PBEsol run on AlCo in C2/m finished: mean distance from the Co site to its first shell of neighbours = 2.489 Å
PBE run on Co₂Pd₄Ge₂Si in Pm, No. 6 finished: mean distance from the Co site to its first shell of neighbours = 2.732 Å
PBEsol run on Co₃Al₄ in C2/m, No. 12 finished: mean distance from the Co site to its first shell of neighbours = 2.427 Å
PBEsol run on PtCoSi in Pm, No. 6 finished: mean distance from the Co site to its first shell of neighbours = 2.507 Å